First-principles data

DFT-r2SCAN predicts that the Ti-Pd-Cd compound TiPd2Cd [P4/mmm] has an electronic DOS in a window of about ±0.2 eV centered on the Fermi energy of 0.704 states/eV per atom and an average vF of 3.742 10⁵ m/s. DFT-PBE predicts that hafnium titanium nitride (Hf3TiN4) [I4/mmm] has an electronic DOS in a window of about ±0.2 eV centered on the Fermi energy of 0.358 states/eV per atom. DFT-r2SCAN predicts that tantalum vanadium phosphide (TaVP2) [P4/mmm] (remark: not the ground state) has an electronic DOS in a window of about ±0.2 eV centered on the Fermi energy of 0.519 states/eV per atom, an average vF of 4.753 10⁵ m/s, a spin polarization near the Fermi level of 15.70 % and a max. atomic spin moment ms of 2.137 μ_B. DFT-PBEsol predicts that the Mo-Mn-Ir-Au compound Mo3Mn3IrAu [Pm] has an electronic DOS in a window of about ±0.2 eV centered on the Fermi energy of 1.060 states/eV per atom. DFT-PBE gives Ge1 Si1 Ti2 [Pmmm] (at 10 GPa) an electronic DOS in a window of about ±0.2 eV centered on the Fermi energy of 0.550 states/eV per atom. DFT-PBE gives tungsten molybdenum nitride (W4MoN5) [P-6m2] (biaxially strained by +1.6% in the (0001) plane) an electronic DOS in a window of about ±0.2 eV centered on the Fermi energy of 0.552 states/eV per atom. DFT (LDA) predicts that platinum nickel silicide (PtNi3Si4) [Pm] (biaxially strained by -1.5% in the (001) plane) has an electronic DOS in a window of about ±0.2 eV centered on the Fermi energy of 0.289 states/eV per atom. WC predicts that the Mg-Pt compound MgPt [P213] (biaxially strained by -0.5% in the (001) plane) has an electronic DOS in a window of about ±0.2 eV centered on the Fermi energy of 0.406 states/eV per atom. DFT-r2SCAN predicts that MgMnSb2 [P4/nmm] has an electronic DOS in a window of about ±0.2 eV centered on the Fermi energy of 0.383 states/eV per atom and a max. atomic spin moment ms of 3.705 μ_B. DFT-r2SCAN gives lanthanum bismuth aluminum oxide (La2BiAlO6) [P4/mmm] (remark: doubtful) an electronic DOS in a window of about ±0.2 eV centered on the Fermi energy of 0.293 states/eV per atom. r²SCAN+rVV10 gives an ultrathin sheet of niobium selenide (NbSe2) an electronic DOS in a window of about ±0.2 eV centered on the Fermi energy of 0.917 states/eV per atom. rev-vdW-DF2 gives Fe2SSe [P4mm] an electronic DOS in a window of about ±0.2 eV centered on the Fermi energy of 0.630 states/eV per atom and an average vF of 2.726 10⁵ m/s. DFT-PBEsol gives an ultrathin sheet of titanium tin selenide (TiSnSe4) (strained +0.75% along both in-plane axes) (remark: doubtful) an electronic DOS in a window of about ±0.2 eV centered on the Fermi energy of 0.229 states/eV per atom. DFT-PBEsol gives NiAs-type MoN [P63/mmc] (+2.25% [0001] uniaxial strain) an electronic DOS in a window of about ±0.2 eV centered on the Fermi energy of 0.501 states/eV per atom, an average vF of 6.798 10⁵ m/s and a σ (uniaxial, tension positive) of 15.63 GPa. PBE+U gives lithium titanium oxide (LiTi3O4) [Cmmm] (at 15 GPa) an electronic DOS in a window of about ±0.2 eV centered on the Fermi energy of 0.339 states/eV per atom. revTPSS predicts that the Co-Fe-Pd-Ni compound CoFePd3Ni3 [P-4m2] has an electronic DOS in a window of about ±0.2 eV centered on the Fermi energy of 0.959 states/eV per atom, a spin polarization near the Fermi level of -70.02 % and a max. atomic spin moment ms of 3.053 μ_B. revPBE predicts that VPd3Ni2SiGe2 [Pm] has an electronic DOS in a window of about ±0.2 eV centered on the Fermi energy of 0.624 states/eV per atom, a spin polarization near the Fermi level of -15.21 % and a max. atomic spin moment ms of 1.303 μ_B. SCAN predicts that the Mo-Re compound MoRe3 [P-6m2] has an electronic DOS in a window of about ±0.2 eV centered on the Fermi energy of 0.943 states/eV per atom and an average vF of 4.274 10⁵ m/s. DFT-r2SCAN gives the Ag-In compound AgIn [P-6m2] (uniaxially strained by +2.25% along [11-20], zero transverse strain) an electronic DOS in a window of about ±0.2 eV centered on the Fermi energy of 0.288 states/eV per atom, an average vF of 11.56 10⁵ m/s, an energy relative to the unstrained structure of 3.067 meV per atom and a σ (uniaxial, tension positive) of 1.820 GPa. DFT-PBEsol predicts that calcium silver gallium antimonide (CaAgGaSb2) [P3m1] (biaxially strained by +0.5% in the (10-10) plane) has an electronic DOS in a window of about ±0.2 eV centered on the Fermi energy of 0.287 states/eV per atom, an energy relative to the unstrained structure of 0.143 meV per atom and an average of the two in-plane principal stresses (tension taken as positive) of 0.237 GPa. DFT-PBE gives titanium oxide (TiO) [P42/mmc] (at 10 GPa) (remark: doubtful) an electronic DOS in a window of about ±0.2 eV centered on the Fermi energy of 0.594 states/eV per atom. rSCAN gives Li3Mg5 [P3m1] an electronic DOS in a window of about ±0.2 eV centered on the Fermi energy of 0.385 states/eV per atom. DFT-PBE gives niobium tungsten oxide (NbWO4) [Cmmm] (remark: doubtful: the average over energy may be far from the value at the Fermi level itself, and can even change the other way) an electronic DOS in a window of about ±0.2 eV centered on the Fermi energy of 0.474 states/eV per atom. DFT-r2SCAN predicts that the Au-Pb compound AuPb4 [Ccce] (at the lattice parameters of AuSn4) has an electronic DOS in a window of about ±0.2 eV centered on the Fermi energy of 0.446 states/eV per atom.